At the r2SCAN meta-GGA level, OsBi2NaO6 (R3) shows a largest spin moment within a sphere of 1.31 μB.